Computed values

compound, symmetry, case, theory, remark, result
amorphous InGaZnO4 with 6.9 OH/nm², -, "band of the symmetric Si-Cl stretch of Cl bonded to Si (the 2nd highest in wavenumber of 3 such; one mode per cell) at the reacting site after the step O-H* + Si2Cl6 → O-Si(SiCl3)Cl2* + HCl (SiCl3 = trichlorosilyl), 1.2 nm² cell", r²SCAN+rVV10, "not checked against measurements; one small patch, and a learned potential made the glass; the product may have lower forms", IR intensity per cell with the field normal to the surface 15 km/mol
H-Si(110) surface with each top Si atom singly terminated, -, "etch step (*Si)(*SiH)Si(OH)2 + H2O(g) + NH3(g) → (*Si)Si(OH)3 + *SiH2 + NH3(g) (H2O breaking the Si-Si chain bond, with NH3 as the proton's relay; once the site has reacted with 1 H2O), 1.25 nm² cell", r²SCAN+rVV10, "its k-points omit Γ, so the gap may be too wide", "calculated thin-slab energy gap before the reaction step, taking surface states into account 2.04 eV"
clean C54 TiSi2(001) surface, -, "surface Ti atom (bonded to 8 Si, and to Cl of the adsorbate; 0.1 Å above the adsorbate-free surface's top heavy atom; one of 2 alike) beside reacted SOCl2 (split into S (on Si and Ti), O (on Si and Ti) and 2 × Cl (on Ti)), coverage 0.64 per nm²", r²SCAN ΔSCF on r²SCAN+rVV10 geometries, "its lab check passed, but had no case like this; the thin slab distorts; the surface is metastable, as it has a lower form; its calibration, in a metal, may not carry over; other products may be lower", Ti 2p3/2 core-level binding energy relative to EF (calibrated against one experimental peak) 454.22 eV
2H-stacked WSe2 (P63/mmc) in which hafnium substitutes for 4.17% of the tungsten atoms (impurity density 6.7×10²⁰ cm⁻³), -, "bulk layered crystal, periodic array of neutral dopants, at the undoped r2SCAN+rVV10 lattice, no spin-orbit coupling", LAK on r²SCAN+rVV10 geometries, the same calculation in HSE06 missed its lab check, "calculated ΔEg (undoped host, same hole density, jellium background) 0.001 eV"
"hydrogenated silicon-rich silicon nitride (SRN, a-SiN:H, H atomic fraction 13%) represented by Si52N56H16", -, "reaction Si-H + H2 → Si-H + H2 of one molecule with one Si-H bond, at one 1.49 Å bond picked for a low transition state, with the attacked Si bonded to 1 H, 2 N and 1 Si, and the leaving H to 1 Si", rev-vdW-DF2 on r²SCAN+rVV10 geometries, not checked against measurements; the glass is a bond-switching model, reactant complex energy with respect to the isolated molecule and the empty glass -0.11 eV
AlNi, Pm-3m, "C-O pair (C off-centre on a vacant Ni site and O off-centre on a vacant Ni site), CsCl type structure, 108-site supercell", PBEsol on rescaled r²SCAN geometries, "not checked against measurements; the lone C has another site of nearly the same energy; may include binding to the vacancies beside the guests; the two sharing one site, which wasn't tried, may be lower", maximum binding energy among the configurations examined (attraction positive) 1.206 eV
InP, -, "hydrogen–silicon complex (H_i–Si_In), charge 0, atom: Si with 1 H at 1.53 Å and 4 P at 2.30 to 2.82 Å, part of the defect", PBEsol ΔSCF on r²SCAN geometries, such values missed their lab check; one k-point can split like atoms by about 0.3 eV; the frozen core may make Si's shifts 10 to 20% too large, Si 2p core-level binding energy shift relative to substitutional Si on the In site in charge state +1 -0.69 eV
sapphire (Al2O3), -, "zirconium–nitrogen complex (Zr_Al–N_O), charge -1, spin 1/2, about C1 symmetry, nucleus: Zr with 1 N at 2.06 Å and 5 O at 2.07 to 2.22 Å, part of the defect and with the most spin", r²SCAN on HSE06 geometries, "hardly checked against measurements for such a metal; much of the isotropic part may be the PAW potential's error; the isotropic part is numerically unsure by about 3 MHz; the orbital term is left out, and may be large; the isotropic part lacks core polarization; in a test radical the isotropic part was over 25% off the all-electron value", isotropic component of the ⁹¹Zr hyperfine tensor 141 MHz